Calculated properties

According to HISS, an O vacancy with added 2 H near the interface of HfO2 on Si(001) (1.1 Å into the amorphous HfO2 from interface 1, the upper (001) face of Si against HfO2) (remark: one site in one model; shallow levels aren't counted) has a stable charge with the Fermi level at the VBM of Si of 2 e and a stable charge with the Fermi level at the CBM of Si of 0.00 e.
At the HSE06 level, Au_Si near the Si₄O₅N₂/Si(001) interface (in the silicon, 3.4 Å away from interface 1) (remark: one site in one model; shallow levels aren't counted) shows a stable charge with the Fermi level at the VBM of Si of 1 e and a stable charge with the Fermi level at the CBM of Si of -1 e.
According to HISS, interstitial H near the interface of SiO2 on Si(001) (2.7 Å into the amorphous SiO2 from interface 1, bonded to 1 O at charge +1, bonded to 1 Si at charge -1) (remark: one site in one model; shallow levels aren't counted; its depth differs with its charge) has a stable charge with the Fermi level at the VBM of Si of 1 e and a stable charge with the Fermi level at the CBM of Si of -1 e.
According to r2SCAN, N_Si near the Si₃N₄/Si(001) interface (in the silicon, 2.1 Å away from interface 1) (remark: one site in one model; shallow levels aren't counted; includes a wider rearrangement of the stack) has a stable charge with the Fermi level at the VBM of Si of 1 e and a stable charge with the Fermi level at the CBM of Si of -1 e.
According to HSE06, V_O near an interface of ZrO₂/SiO₂/Si(001) (amorphous SiO₂ at its second interface with ZrO₂ (interface 3), 2.7 Å into the SiO₂, site with 1 bonds to Si and 1 to Zr) (remark: one site in one model; shallow levels aren't counted; includes a wider rearrangement of the stack) has a stable charge with the Fermi level at the VBM of Si of 2 e and a stable charge with the Fermi level at the CBM of Si of 0.00 e.
At the HISS level, an O vacancy near the interface of HfO2/SiO2 on Si(001) (model 2) (3.7 Å into the amorphous HfO2 from interface 3, the second interface of SiO2 with HfO2, at a site bonded to 3 Hf) (remark: one site in one model; shallow levels aren't counted; a lower structure may be missing) shows a stable charge with the Fermi level at the VBM of Si of 2 e and a stable charge with the Fermi level at the CBM of Si of 0.00 e.
According to HISS, V_O near an interface of Hf₀.₅Zr₀.₅O₂/SiO₂/Si(001) (0.1 Å into the amorphous Hf0.5Zr0.5O2 from interface 2, the first interface of SiO2 with Hf0.5Zr0.5O2, at a site bonded to 1 Si + 2 Zr) (remark: one site in one model; shallow levels aren't counted; the defect moves or rebonds away from this site; includes a wider rearrangement of the stack; a lower state of another sort isn't counted; a lower structure may be missing) has a stable charge with the Fermi level at the VBM of Si of 2 e and a stable charge with the Fermi level at the CBM of Si of 0.00 e.